DFT results

SrCuCrAs₂ (F222) / r2SCAN+rVV10 / net magnetic moment 0.6 μB per atom
MoCo₃ (I4/mmm) / PBEsol+SOC / net magnetic moment 0.4 μB per atom